hexagonal Mn6ZnGaSn4 (space group P6/mmm, No. 191) by DFT (r2SCAN) (remark: doubtful) => Voigt–Reuss–Hill shear modulus 43.71 GPa, aggregate Young's modulus Y (VRH) 105.3 GPa, elastic stiffness c11 129.4 GPa, elastic stiffness c12 35.76 GPa, elastic stiffness c13 20.30 GPa, elastic stiffness c33 124.8 GPa
orthorhombic MgNi5 (space group Cmmm, No. 65) by EAM (force field) => min. optical phonon freq. at Γ (imag. as negative) 58.11 1/cm
tetragonal Fr2AsCl5 (space group I4mm, No. 107), +1.5% biaxial strain in the (001) plane by DFT (PBEsol) => strain energy per atom 0.703 meV atom⁻¹, mean in-plane stress (negative in compression) 0.197 GPa
Cd2PtAg (space group Pmmm) by DFT (r2SCAN) (remark: without LO-TO splitting) => ω_max(Γ) 154 1/cm
Ge3Si11 (space group I-4m2) by PET-OMat-S (machine-learned potential) => Voigt–Reuss–Hill shear modulus 57.59 GPa, aggregate Young's modulus Y (VRH) 139.6 GPa, elastic stiffness c11 166.4 GPa, elastic stiffness c12 25.31 GPa, elastic stiffness c13 51.62 GPa, elastic stiffness c33 138.2 GPa
cubic PtAlSn (space group F-43m, No. 216) by PET-OMAD-S (machine-learned potential) => K_0 118 GPa
rhombohedral ordered Ga0.5Al0.5N (space group R3m, No. 160), -1% uniaxial strain along [11-20] by hybrid DFT (HSE06) => calculated minimum direct energy gap 4.001 eV
orthorhombic KRb3Br3ClF4 (space group Amm2, No. 38) by DFT (r2SCAN) => E_f -2.01 eV atom⁻¹
tetragonal Pt2Ni4Al3Ge3 (space group I4/mmm, No. 139) by SevenNet-l3i5 (machine-learned potential) (remark: doubtful: it relaxed to a cell whose proportions differ from the given one's by over 8%) => min. optical phonon freq. at Γ (imag. as negative) -36.41 1/cm
monoclinic TiCuGa2 (space group C2/m, No. 12) by DFT (LDA) => density of states N(E) averaged over approximately E_F ± 0.4 eV 0.429 states/eV per atom
monoclinic ordered Sn0.125Si0.875 (space group Cm, No. 8), -0.8% biaxial strain in the (001) plane by PET-OMat-S (machine-learned potential) => mean atomic volume 21.8 Å³ per atom
hexagonal SrIn5 (space group P6/mmm, No. 191) by DFT (PBEsol) => mean atomic volume 26.7 Å³ per atom
cubic InLaPt4 (space group F-43m, No. 216) by WC (remark: doubtful: it includes the strain energy of another functional's geometry) => E_f -0.82 eV atom⁻¹
rhombohedral Sr2AsI (space group R-3m, No. 166), +3% uniaxial strain along [1-100], other dimensions held by evGW0@r2SCAN => calculated E_g 2.72 eV
trigonal LiZnBiF6 (space group P3, No. 143) by SCAN+rVV10 => electron band mass 0.70 mₑ
triclinic MgGaAlSeS2Te (space group P1, No. 1), -1.6% biaxial strain in the (001) plane by DFT (PBEsol) (remark: without LO-TO splitting) => ω_max(Γ) 425 1/cm